| crystal | symmetry | expt. | theory | formation energy [eV/atom] |
|---|---|---|---|---|
| sodium tetratungstate (Na2W4O13) | C2/m | Na2W4O13 (P-1): formation enthalpy = -4311 kJ/mol | r2SCAN | -2.33 |
| Mn1 S4 Zn3 | P3m1 | - | r2SCAN | -1.01 |
| Ta2S | Pbcm | - | r2SCAN | -0.71 |
| Cu1 S7 Sn1 Y3 | P6_3 | - | r2SCAN | -1.66 |
| NaInS2 | R-3m | - | r2SCAN | -1.11 |
| fluorite-type ScH2 | Fm-3m | formation enthalpy = -208 kJ/mol | r2SCAN | -0.75 |
| F6 Fe1 Ge1 | P-1 | - | r2SCAN+U | -2.65 |
| Cu1 Pd7 | Fm-3m | - | r2SCAN | -0.03 |
| Ge1 Li8 O6 | P6_3cm | - | r2SCAN | -2.08 |
| Mg(NO3)2·2H2O | P2_1/c | formation enthalpy = -336.62 kcal/mol for Mg(NO3)2(H2O)2 (298 K) | r2SCAN+rVV10 | -1.05 |
| Mg2Nb2O7 | P-1 | - | r2SCAN | -2.95 |
| F4 Mn1 V1 | Cmmm | - | r2SCAN+U | -2.97 |
| Cu2ZnSnTe2Se2 | Fmm2 | - | r2SCAN+rVV10 | -0.33 |
| Ca2 Pb1 Tl8 | P4/mmm | - | r2SCAN | -0.16 |
| Ag2 Al1 Sb1 Te4 | I-4 | - | r2SCAN+rVV10 | -0.13 |
| Bi4 Se1 Te5 | C2/m | - | r2SCAN+rVV10 | -0.21 |
| N4 Sr4 Zr1 | P-1 | - | r2SCAN | -1.13 |
| Ag2InGaO4 | P-3m1 | - | r2SCAN | -1.28 |
| Cu1 H1 O5 S1 Tl1 | P2_1/m | - | r2SCAN+rVV10 | -1.25 |
| AgZn2GaSe4 | Pm | - | r2SCAN | -0.64 |
| Ba1 H2 O4 Sn2 | P2_1/m | - | r2SCAN+rVV10 | -1.76 |
| Ag1 Al1 O8 Si3 | P-1 | - | r2SCAN | -2.75 |
| Pb2Bi2Te5 | P-3m1 | formation enthalpy = -225 kJ/mol | r2SCAN+rVV10 | -0.30 |
| Ba1 In1 Nd1 O4 | P2_1/c | - | r2SCAN | -2.80 |
| Tm(SeO3)Cl | Pnma | - | r2SCAN | -2.26 |
| Fe2 O7 Sr3 | I4/mmm | - | r2SCAN | -2.43 |
| N2 Nb3 | R-3c | - | r2SCAN | -1.13 |
| Ba3Mo2O9 | R-3c | - | r2SCAN | -2.79 |
| Hg2 S3 Zn1 | Cmc2_1 | - | r2SCAN | -0.46 |
| Sr2CrWO6 | I4/mmm | - | r2SCAN+U | -2.79 |
| BaGa4O7 | C2/c | - | r2SCAN | -2.29 |
| La1 O4 Sr1 V1 | I4mm | - | r2SCAN+U | -3.22 |